First-principles data

Formula & Space group & Method & Remark & Result \\
\hline
film of HoTe (100) on BaZrO3 (100), lattice match 2 & - & r2SCAN+rVV10 & - & closest atomic contact across the interface 2.23 angstrom; interface dipole (ID) 1.15 eV \\
film of Ir4Si5 (100) on MgI2 (0001) & - & r2SCAN+rVV10 & this method failed a lab check: work of separation & work of interfacial separation 0.287 J/m² \\
film of KZnF3 (110) on Sr2In2O5 (100) & - & r2SCAN+rVV10 with HSE06 band edges & - & valence band offset Ev(KZnF3) − Ev(Sr2In2O5) -2.92 eV; conduction band offset Ec(KZnF3) − Ec(Sr2In2O5) 1.16 eV \\
W3Mn2Al & P-3m1 & DFT (r2SCAN) & - & shear modulus 102 GPa; E-modulus 261 GPa \\